Computed values

O at the Σ5 (001) twist boundary in face-centred cubic Cu (most favorable segregation site, 1 solute per 0.64 nm²) was studied in r2SCAN, where its shortest O-Cu distance from the solute equals 1.99 Å, its Bader charge of the oxygen solute equals -1.13 e and its Voronoi polyhedral volume of the O solute atom equals 8.7 Å^3.

Within r2SCAN, interfacial O at coincident Cu(111)/w-AlN(000-1) (N-terminated) (solute at its lowest-energy site, one per 0.72 nm², with AlN strained -2.2% and -2.2% to fit a 13:9 surface-cell match at 13.9° rotation) (remark: an idealized interface, with no sites tried inside the AlN; a lower, rearranged form isn't counted) is found to have a shortest O-Cu distance from the solute of 1.95 Å, a Bader charge of the oxygen solute of -1.08 e and a Voronoi polyhedral volume of the O solute atom of 10.3 Å^3.